DFT results

MACE-MPA-0 (machine-learned potential) gives LiAu5 (P2/m) a min. optical phonon freq. at Γ (imag. as negative) of 55.19 cm⁻¹.
r²SCAN-L gives intermetallic IrCo₅Ni₄ (P3m1) (remark: doubtful: it includes the strain energy of another functional's geometry) a formation energy from the elements of 0.1 eV/atom.
rev-vdW-DF2 predicts that intermetallic Pt₃Cu₅ (P4mm) (with the lattice vectors of Ni₃Cu₅) has a N(E) within ~0.2 eV of E_F of 0.448 states/eV per atom.
BLYP predicts that intermetallic Pt₂CuAl₄ (R3̄m) (remark: doubtful: it includes the strain energy of another functional's geometry) has a formation energy from the elements of -0.8 eV/atom.